Simulation summary

cubic Al8SbAs7 (F-43m), Na on the Al site (NaAl), site 16e of an ordered alloy, 4 As neighbours, ⟨d⟩ = 2.48 Å
functional: DFT-r2SCAN
unpaired electrons (charge -1): 1
unpaired electrons (charge -2): 0.0

borophosphosilicate glass (Si28B6P4O75, B:P:Si = 3:2:14), reaction B-O + HBr → B-Br + H-O of one molecule with one B-O bond, at a representative 1.36 Å B–O bond, attacked B coordinated by 3 O, leaving O by 1 B and 1 Si, B–O–Si angle 137°
functional: r²SCAN+rVV10
remark: the glass is a bond-switching model; the attacked bond doesn't fully break
zero-point correction to the transition-state energy (relative to the free gas and the empty glass): 0.00 eV
zero-point correction to the reaction energy (from the free gas and the empty glass): 0.12 eV

In2O3 (amorphous), In atom (neighbours O at 2.10, 2.11 and 2.19 Å; H at 1.87 and 1.91 Å; nearest metal In at 3.16 Å; 1.87 Å from the defect) at an O vacancy holding two H (charge 0; as two H on metals; the missing O was bonded to 4 In; nearest metals In at 2.1 Å, In at 2.2 Å, In at 2.4 Å, In at 2.9 Å and In at 3.9 Å)
functional: LAK on r²SCAN geometries
remark: such values missed their lab check, which had only other elements; a learned potential made the glass
quadrupole coupling C_Q of ¹¹⁵In: 208 MHz
field-gradient asymmetry η: 0.20

bare Al(111), band of the skeletal bend at CH bonded to two C (mixed with the bend of CH bonded to two C; the higher in wavenumber of 2 such; one mode per cell) at the reacting site after the step RuCp2 → Ru(C5H5)* + C5H5*, 1.1 nm² cell
functional: DFT-PBEsol
remark: not checked against measurements; the product may have lower forms
infrared intensity (per cell, field normal to the surface): 2.0 km/mol

Si-I, Se–O complex (Se_Si–O_i), charge +1, spin 1/2, about Cs symmetry, nucleus: Si with 3 Si at 2.34 Å and 1 Se at 2.43 Å, 4.22 Å from the atom with the most spin
functional: DFT-HSE06
remark: probably depends on the cell's size; the isotropic part lacks core polarization
principal ²⁹Si hyperfine value (smallest in size): 1.31 MHz
principal ²⁹Si hyperfine value (middle in size): 1.61 MHz
principal ²⁹Si hyperfine value (largest in size): -19.8 MHz

amorphous In-Ga-Zn oxide (In:Ga:Zn = 3:1:1), O atom (neighbours Ga at 1.90 Å (which has 4 O), In at 2.09 Å (5 O), In at 2.22 Å (6 O), In at 2.43 Å (6 O); 2.0 Å from the defect) at an O vacancy (charge +2; the missing O was bonded to 2 In and 1 Ga; nearest metals Ga at 1.7 Å, In at 2.1 Å, In at 2.3 Å, In at 3.2 Å and Ga at 3.3 Å)
functional: DFT-r2SCAN
remark: not checked against measurements; a learned potential made the glass; without the cell's charged background, about 0.2 eV higher per unit of positive charge; with the core hole its sign may differ
initial-state O 1s binding-energy shift (relative to its element's mean in the defect-free film): 0.80 eV
initial-state O 1s binding-energy shift (relative to the same atom without the defect): 1.45 eV

tetragonal MoSi2 (I4/mmm), Be_i diffusion
functional: optB86b-vdW on r²SCAN geometries
remark: not checked against measurements; may not be converged with the cell's size
solution energy at the highest saddle (against bulk Be): 4.76 eV

3-atom Al nanocluster on the (101) face of α-cristobalite SiO2 carrying 2.4 Me3SiO groups/nm² and 2.4 OH groups/nm², unreacted on the surface
functional: rev-vdW-DF2
remark: the same calculation in r2SCAN+rVV10 missed its lab check; may include a change of the surface itself; an atom lies within the surface; rests on an intact structure that is metastable against reacting with the surface; the flat form isn't level
energy of the heaped or upright form less the flat-lying form: -0.28 eV

wurtzite ZnO (P6_3mc), N interstitial (N_i), charge 0, spin 1/2, about Cs symmetry, nucleus: O with 4 Zn at 1.96 to 1.97 Å, 3.21 Å from the atom with the most spin, mean of 2 alike
functional: DFT-HSE06
isotropic ¹⁷O hyperfine coupling a: -2.25 MHz
axial ¹⁷O hyperfine coupling b (A∥ = a + 2b): -0.91 MHz
net spin on the atom (in its Voronoi cell): 0.004 electrons
net p spin on the atom (in its PAW sphere): 0.003 electrons

wurtzite-structure GaN containing 8.33 at.% magnesium and 8.33 at.% silicon relative to total cations, (0001)-oriented film at -2% epitaxial strain, biaxial, one Ga40Mg4Si4N48 special quasirandom structure, uniform switching through the hexagonal layered (h-BN-type) phase
functional: r²SCAN+rVV10
remark: this method missed its lab check; real films switch at far lower fields
intrinsic coercive field from the path's steepest slope (forward): 51.2 MV/cm
intrinsic coercive field from the path's steepest slope (backward): 51.7 MV/cm

In-Ga-O in the amorphous phase (In:Ga at. ratio 2:1), O atom (bonded to 3 In and 1 Ga; 3.19 Å from the defect) at an O vacancy (charge 0; the missing O was bonded to 2 In and 1 Ga; nearest metals In at 1.7 Å, Ga at 1.9 Å, In at 2.4 Å, In at 3.4 Å and In at 3.4 Å)
functional: DFT-r2SCAN
remark: not checked against measurements; a learned potential made the glass; it may ionize in a larger cell; with the core hole its sign may differ
initial-state O 1s binding-energy shift (relative to its element's mean in the defect-free film): 0.31 eV
initial-state O 1s binding-energy shift (relative to the same atom without the defect): 0.17 eV

a free-standing (-111) film of 6 cation layers cut from monoclinic (P21/c) HfO2, bare, doped with 1 Ca for Hf and 1 O vacancy per 44 Å² cell, dopants in the second cation layer
functional: r²SCAN+rVV10
remark: not checked against measurements; includes a move of the O vacancy to the surface
solution energy (taking up rock-salt CaO and giving off monoclinic HfO2): 0.681 eV per Ca
change on doping in the vacuum-level step (face near the dopants minus far face): -0.74 eV